DFT results

titanium arsenide (TiAs) (P6$_{3}$/mmc); r2SCAN; current spin polarisation (positive for majority spin): 0.00 %; minimum plasma energy ħω_p over all directions: 2.09 eV; maximum directional plasma frequency ω$_{p}$,max: 2.78 eV; electron mean free path–resistivity product λρ_0: 24.2 10⁻¹⁶ Ω m²; resistivity–mean free path product along the most favorable axis: 21.8 10⁻¹⁶ Ω m²; (ρλ)_max (worst axis): 30.9 10⁻¹⁶ Ω m²